First-principles data

PBEsol+DMFT run on Cr₄Al₃ [I4/mmm] finished: largest lasting moment of a d shell in the paramagnet = 0.370 μB, largest instantaneous moment of a d shell = 1.996 μB
PBEsol+DMFT run on CoAsS [Pmn2₁] finished: largest lasting moment of a d shell in the paramagnet = 0.000 μB, largest instantaneous moment of a d shell = 1.321 μB
PBEsol+DMFT run on CaZrMn₄Si₄ [P4/mmm], Ta(Zr), on 1 of 4 sublattice sites finished: largest lasting moment of a d shell in the paramagnet = 2.121 μB, largest instantaneous moment of a d shell = 2.696 μB
PBEsol+DMFT run on Pd8SbTe2 [C2/m] finished: largest lasting moment of a d shell in the paramagnet = 0.022 μB, largest instantaneous moment of a d shell = 0.690 μB, mass enhancement of the quasiparticles = 1.040